r²SCAN run on a-In–Ga–Zn–O with cation ratio In:Ga:Zn = 1:4:1, Ga atom (bonded to 4 O; 3.31 Å from the defect) at an O vacancy holding two H (charge +2; as one H on metal and a hydroxyl; the missing O was bonded to 2 Ga and 1 Zn; nearest metals Ga at 1.9 Å, Ga at 2.2 Å, Zn at 2.6 Å, Ga at 3.0 Å and Ga at 3.6 Å) (remark: not checked against measurements; a learned potential made the glass; without the cell's charged background, about 0.2 eV higher per unit of positive charge; with the core hole its sign may differ) finished: ΔE_B(Ga 1s, initial state) with respect to the pristine-film Ga average = 0.09 eV, change in the atom's initial-state Ga 1s binding energy on introducing the defect = 0.22 eV
PBEsol run on alpha-cristobalite SiO2 (101) surface carrying 4.9 × 10¹⁴ single silanols/cm², band of the bend of CH bonded to two C and Hf (the 4th highest in wavenumber of 4 such; 4 modes per cell) at the reacting site after the step O-H* + Hf(MeCp)2Me(OMe) → O-Hf(MeCp)2Me* + MeOH, 1.6 nm² cell (remark: not checked against measurements; the product may have lower forms) finished: absolute IR intensity A per cell (E-field perpendicular to the surface) = 31 km/mol
HISS run on C in Fd-3m, Be on C's site next to a vacancy of C, net spin 0 μB at charge 0 and 1 μB at charge -1 (remark: such values missed their lab check) finished: ΔE_rel at q = 0, initial geometry q = -1 = 0.37 eV, Huang–Rhys S of the final charge state 0 after a vertical transition at the geometry of charge state -1 = 6.4, ħΩ (charge 0, 0/-1 configuration coordinate) = 58 meV, ΔE_rel at q = -1, initial geometry q = 0 = 0.36 eV, Huang–Rhys S of the final charge state -1 after a vertical transition at the geometry of charge state 0 = 5.1, ħΩ (charge -1, 0/-1 configuration coordinate) = 71 meV
PBE0-D3(BJ)//ωB97X-D3(BJ) run on gas-phase ion-pair formation e⁻ + CoCp(CO)(SMe2) → CoCp(CO)⁻ + Me2S⁺ + e⁻ (remark: not checked against measurements; the double hybrid and the other functionals disagree; a ground state's spin is unsure) finished: thermochemical threshold at 0 K = 8.28 eV